Simulation summary

Q: What does harmonic free energies on r2SCAN+rVV10//rev-vdW-DF2 give for an adlayer of atomic H on Si-terminated ZrSi2(021) (axes c < a < b) (0.92 nm² cell) (remark: not checked against measurements; rough, and ignores reactions)?
A: The steady coverage at thermodynamic equilibrium under 10 Pa H₂ at 200 °C is 1.1 per nm², the steady coverage at thermodynamic equilibrium under 10 Pa H₂ at 300 °C is 1.1 per nm² and the steady coverage at thermodynamic equilibrium under 10 Pa H₂ at 400 °C is 0.0 per nm².

Q: What does ωB97X-D3(BJ) give for gaseous HfMe(NMe2) (name: (dimethylamido)(methyl)hafnium)?
A: The zero-point energy correction is 3.142 eV.

Task: estimate the RPBE//rev-vdW-DF2 result for the formation of 2 NH₂* from N₂H₄* on Rh(111) at a precoverage of 3.0 CH₂CHCH₂ nm⁻² (1.01 nm² cell) (remark: not checked against measurements).
Answer: ΔE of reaction with adsorbates at infinite separation -1.05 eV

Task: estimate the RPBE//rev-vdW-DF2 result for the reaction Al(CH3CH(CH3)O)(CH3)* → Al(CH3)* + CH3CH(CH3)O* on Al-terminated γ-TiAl(110) (remark: this method puts whole depositions too far uphill).
Answer: ΔE of reaction with adsorbates at infinite separation 0.22 eV

Q: What does r2SCAN ΔSCF on r2SCAN+rVV10 geometries give for a C atom (bonded to 3 H and N; one of 4 alike) of gaseous tetrakis(ethylmethylamido)hafnium (Hf(NEtMe)4) (isolated molecule) (remark: its lab check passed, but lacked some of these elements)?
A: The C 1s binding energy (referenced to the vacuum level, calibrated to one measured line) is 290.74 eV, the shift in C 1s core ionisation energy relative to carbon attached to 4 H in CH₄ gas is -0.11 eV, the initial-state component of the C 1s binding energy shift with respect to C coordinated by 4 H atoms in gaseous CH₄ is 0.94 eV and the C 1s final-state shift (screening part only) vs. C bonded to 4 H in CH₄(g) is -1.05 eV.

Task: estimate the one-shot HSE06 on r2SCAN+rVV10 orbitals and geometries result for a substrate-free film with 6 layers of cations cut parallel to (100) from a theta-phase Al₂O₃ crystal (C2/m) (indexed on a 11.8 × 2.9 × 5.6 Å cell, 2×1 cell, with 2 NH3 taken up on each face per 33 Å² cell) (remark: not checked against measurements; some molecules are loosely bound and turn easily; sensitive to the arrangement of H; the k-mesh can miss a band edge).
Answer: VBM depth below the mean vacuum level of the two faces 5.88 eV, electron affinity referenced to the mean vacuum level of the two surfaces 0.89 eV and calculated energy band gap (counting any surface states) 4.99 eV

Task: estimate the r2SCAN+rVV10 result for the etch step (*N)2(*NH)Si(OH) + HF(g) + H2O(g) → (*N)2SiF(OH)···*NH2 + H2O(g) (HF adding across the Si-N back bond (to *NH), with H2O as the proton's relay) on (0001)-oriented β-Si₃N₄ covered by NH₂ and NH species at respective areal densities of 6.0 and 6.0 per nm² (1.50 nm² cell) (remark: not checked against measurements).
Answer: total binding energy of the two coadsorbed reactants relative to the free molecules and surface (negative if bound) -1.33 eV, energy of reaction for infinitely separated reactants and products 0.60 eV, reaction energy from separated reactants to separated products at the most favorable site found 0.33 eV and E(adsorbed products) − E(separated reactants) -0.14 eV

Q: What does PBE0-D3(BJ) give for the gas-phase reaction Ge(SH)4 → Ge(SH)3 + SH (remark: not checked against measurements)?
A: The bond dissociation energy at 298 K (as an enthalpy) is 295.5 kJ mol⁻¹ and the reaction entropy change at 298 K, 1 bar is 158 J/(mol K).

Task: estimate the harmonic transition-state theory on r2SCAN+rVV10//rev-vdW-DF2 result for the loss of one H atom from adsorbed CCCHCHCHCC to the Ru(10-15) surface, leaving CCCHCCHCC* and H* (remark: the same calculation in rev-vdW-DF2 missed its lab check on barriers).
Answer: log10 kf(200 °C) in s⁻¹ 1.6, log10 kf(300 °C) in s⁻¹ 3.6, log10 kf(400 °C) in s⁻¹ 5.1 and lg(k_rev/s⁻¹) at 300 °C, site-normalised, unit coverages -0.2

Q: What does harmonic transition-state theory on rev-vdW-DF2 give for the reaction Cu(hfac)2* → Cu(hfac)* + hfac* on Al-terminated θ-CuAl2(001) precovered with 2.7 C2H5 per nm² (1.83 nm² cell, hfac: hexafluoroacetylacetonate) (remark: this method missed its lab check on clean surfaces' barriers; the surface itself rearranges; DFT didn't follow the whole path; may be too fast, as any rise to the separated fragments isn't counted)?
A: The base-10 logarithm of the reaction probability per incident gas molecule at 300 °C, if not blocked by the layer is 0.0.

Task: estimate the ωB97M(2)//PBE0-D3(BJ) result for the gas-phase reaction Al(iPr-amd)I2 → Al(CH3)I2 + CH3CH(CH3)NCNCH(CH3)CH3 (iPr-amd: N,N'-diisopropylacetamidinate) (remark: the same calculation in ωB97M-V missed its lab check on main-group barriers; the saddle lies below the separated products; a bond opens before this saddle, over an unknown barrier).
Answer: activation enthalpy ΔH‡ at 298 K, one step 258.4 kJ mol⁻¹

Task: estimate the PBEsol on HSE06 geometries result for the point defect P_Si in zircon-type hafnium silicate (charge 0, spin 1/2, about C2 symmetry, nucleus: Si with 4 O at 1.62 to 1.63 Å, 5.5 Å from the atom with the most spin, mean of 2 alike) (remark: this charge is never the stable one; the isotropic part lacks core polarization).
Answer: ²⁹Si isotropic hf coupling (Axx + Ayy + Azz)/3 -2.04 MHz and ²⁹Si anisotropic HFCC A_aniso (A∥ = A_iso + 2A_aniso) -0.22 MHz

Q: What does scalar-relativistic LDA give for an isolated system of one neutral helium atom and one neutral tin atom (lowest electronic state found, relative to the separate atoms) (remark: not checked against measurements)?
A: The V(r = 0.35 Å) is 602.7 eV, the V(r = 0.4 Å) is 426.2 eV, the V(r = 0.45 Å) is 309.8 eV, the V(r = 0.5 Å) is 231.2 eV, the V(r = 0.6 Å) is 137.3 eV and the V(r = 0.7 Å) is 85.75 eV.

Task: estimate the scalar-relativistic r2SCAN result for an isolated system of one neutral chlorine atom and one neutral tungsten atom (lowest electronic state found, positive if the W end is positive).
Answer: dipole moment at R = 0.7 Å -0.25 D, dipole moment at R = 0.8 Å 0.68 D, dipole moment at R = 0.9 Å 0.96 D, dipole moment at R = 1 Å -2.33 D, dipole moment at R = 1.1 Å -0.92 D and dipole moment at R = 1.2 Å -0.56 D

Q: What does r2SCAN+rVV10 give for the reaction O-H* + MoO2Cl2 → O-MoO2Cl* + HCl at a full inhibitor layer of 3-hexyne (bound by hexyne + H* → C6H11*; 2.7 per nm²), less one molecule per cell, on Mo native oxide, modeled as a-MoO₃ with 4.1 OH/nm² (1.46 nm² cell) (remark: not checked against measurements; one patch of a glass that a learned potential made)?
A: The reaction energy including product desorption, relative to the separated reactants is 0.40 eV.

Q: What does transition-state theory on ωB97M-V//r2SCAN+rVV10 give for bis(ethylcyclopentadienyl)ruthenium adsorbed on a full inhibitor layer of (dimethylamino)dimethyl(3,3,3-trifluoropropyl)silane (bound by SiMe2(C2H4CF3)(NMe2) + H* → SiC5H10F3* + C2H7N; 0.7 per nm²) on methyl-functionalized amorphous SiO₂ (model of SiOCH) with 2.8 Si-CH₃/nm² and 1.4 OH/nm² (1.45 nm² cell, gas at 10 Pa) (remark: not checked against measurements; one patch of a glass that a learned potential made; the slab may have a lower form; with estimated vibrations)?
A: The log₁₀ of the equilibrium fractional surface coverage of the undissociated molecule at 250 °C, reactions excluded is -7.3.

Task: estimate the PBE0-D3(BJ)//ωB97X-D3(BJ) result for the dissociative attachment process e + AlClBr → Cl + AlBr⁻ in the gas phase (remark: not checked against measurements).
Answer: thermochemical onset at 0 K 2.73 eV

Task: estimate the HISS result for the point defect K_Ga in wurtzite gallium nitride (P6₃mc) (net spin 1 μB at charge -1 and 0 μB at charge -2) (remark: such values missed their lab check).
Answer: Eem^vert (e⁻ capture, initial q = -1) 1.26 eV, vertical photoionization energy for electron emission from charge state -2 2.79 eV, Eem for hole capture at q = -2 (vertical, if radiative) 1.27 eV and vertical photoionisation energy for hole release from charge state -1 2.80 eV

Task: estimate the PBE0-D3(BJ)//ωB97X-D3(BJ) result for dissociative electron ionisation of an isolated Si₂H₆ molecule into Si₂H₅⁺, atomic hydrogen and 2 outgoing electrons (remark: not checked against measurements).
Answer: thermochemical onset at 0 K 11.32 eV

Q: What does ωB97X-D3(BJ) give for gaseous InMe(O2CH)⁺ (singlet, cation of: (formato)(methyl)indium)?
A: The In(center)–C(ligand) distance is 2.089 Å, the In(center)–O(ligand) distance is 2.129 Å, the angle C-In-O is 149 ° and the O-In-O bond angle is 62 °.

Task: estimate the ωB97M-V with measured sublimation enthalpies result for the reaction MoCp(CO)2(NO)(g) + 3 O2(g) → Mo(s) + 3 CO2(g) + HCN(g) + 3 CO(g) + 2 H2(g) (remark: this method missed its lab check).
Answer: ΔH_rxn(298 K) -12.40 eV

Task: estimate the PBE0-D3(BJ)//ωB97X-D3(BJ) result for the gas-phase dissociative electron attachment e⁻ + Ta(NtBu)(NEtMe)3 → Ta(NtBu)(NEtMe)2⁻ + NEtMe (remark: not checked against measurements).
Answer: thermochemical onset at 0 K 3.45 eV

Task: estimate the LDA on r2SCAN+rVV10 geometries result for a (10-10) slab in vacuum with 6 cation layers cleaved from bulk wurtzite AlN (space group P6_3mc) (2×1 cell, with 2 HF taken up on each face per 31 Å² cell) (remark: not checked against measurements).
Answer: surface energy σ (mean of both faces, relative to the crystal and free HF at 0 K) -1.33 J m⁻², total energy referenced to the bulk P63mc wurtzite crystal and isolated HF molecules (T = 0 K) -213.6 meV per cation and adsorption energy per HF relative to the bare film (negative if favorable) -3.653 eV

Task: estimate the r2SCAN+rVV10//rev-vdW-DF2 result for SiBrCl₂* on Si-terminated t-MoSi₂(112) (remark: the same calculation in rev-vdW-DF2 missed its lab check).
Answer: formation energy w.r.t. HCl(g) + SiH₄(g) + HBr(g) + H₂(g) -3.70 eV

Q: What does r2SCAN-D4//ωB97X-D3(BJ) give for the gas-phase dissociation Ru(Me-amd)2(CO) → Ru(Me-amd)2 + CO (Me-amd: N,N'-dimethylacetamidinato) (remark: not checked against measurements)?
A: The D_0 is 2.14 eV.

Q: What does PBEsol ΔSCF on r2SCAN geometries give for an O atom (bonded to 1 Ti at 1.78 Å and 1 Hf at 1.96 Å with an angle of 127°; 1.6 Å into the monoclinic HfO2(010) from the electrode's outer plane) in a stack of TiN(001)/m-HfO₂(010)/TiN(001) stack with 7.5 extra O atoms per nm² (remark: atoms' shifts narrowly missed their lab check; one small model of the interface; the oxide's binding energies are probably too high)?
A: The O 1s core-electron binding energy (CEBE) from the Fermi level, with one-line calibration to experiment is 529.54 eV.

Task: estimate the r2SCAN+rVV10 result for a t-Hf₀.₅Zr₀.₅O₂ (101) slab in vacuum (P42/nmc, 5 cation layers) (indexed on a 3.6 × 3.6 × 5.2 Å cell, Hf and Zr in alternate planes, 2×1 cell, bare) (remark: not checked against measurements).
Answer: mean bond length of surface oxygen with 3 cation neighbours 2.23 Å, mean Bader charge of 3-coordinate oxygen at the surface -1.34 e, mean bond length of surface oxygen with 4 cation neighbours 2.20 Å and mean Bader charge of 4-coordinate oxygen at the surface -1.33 e

Task: estimate the r2SCAN+rVV10 result for 4H-SiC(0001), with one OH on each top Si atom, after replacing 1.0 OH per nm² by F (0.98 nm² cell) (remark: on the hexagonally stacked one of this polytype's two terraces; the starting surface has a lower form).
Answer: mean Bader charge of added F bonded to 1 Si -0.88 e and average F-Si distance for added F with 1 bonded Si neighbors 1.609 Å

Q: What does r2SCAN meta-GGA give for a Zn atom (bonded to 4 O; to 5 O without the defect; 2.36 Å from the defect) at an O vacancy holding two H (charge 0; as two H on metals; the missing O was bonded to 1 In, 1 Ga and 2 Zn; nearest metals In at 1.9 Å, Zn at 2.4 Å, Zn at 2.4 Å, Ga at 2.7 Å and Zn at 3.4 Å) in amorphous In-Ga-Zn oxide (In:Ga:Zn = 1:1:2) (remark: not checked against measurements; a learned potential made the glass; includes a lasting rearrangement of the glass; with the core hole its sign may differ)?
A: The Zn 1s binding energy shift without final-state effects, relative to the Zn average in the defect-free film is 0.14 eV and the defect-induced initial-state shift in the Zn 1s binding energy of the same atom is -0.07 eV.

Task: estimate the HSE06 hybrid DFT result for the point defect Ti_Si in diamond cubic silicon (charge -1, spin 1/2, about D2d symmetry, nucleus: Si with 4 Si at 2.33 to 2.36 Å, 3.89 Å from the atom with the most spin, mean of 8 alike) (remark: sensitive to the k-mesh; the isotropic part lacks core polarization).
Answer: ²⁹Si isotropic hf coupling (Axx + Ayy + Azz)/3 -22.6 MHz and ²⁹Si anisotropic HFCC A_aniso (A∥ = A_iso + 2A_aniso) -0.64 MHz

Task: estimate the HSE06 (relaxed in HSE06) result for an O vacancy in amorphous In-Zn oxide (In:Zn = 1:1) (mean over sites, Fermi level at the conduction band minimum, against ½O2) (remark: a learned potential made the glass; not checked against measurements).
Answer: E_f (q = +2) 2.61 eV

Task: estimate the transition-state theory on optB88-vdW//r2SCAN+rVV10 result for bis(ethylcyclopentadienyl)ruthenium adsorbed on H/O/TiN(111) with a full O layer on the next-layer N sites and an H:O ratio of 1:3, H sitting on O (0.93 nm² cell, gas at 10 Pa) (remark: not checked against measurements; crowded by its periodic images).
Answer: log₁₀ of the equilibrium fractional surface coverage of the undissociated molecule at 250 °C, reactions excluded -0.8